Compound	Space group	Theory	Remark	Result
Ba4Pt2AuZn	P-6m2	SevenNet-0 (machine-learned potential)	without LO-TO splitting	top optical phonon 127 cm⁻¹
indium(I) selenide	P-3m1	N12-SX	doubtful	mean Fermi velocity 9.355 10⁵ m/s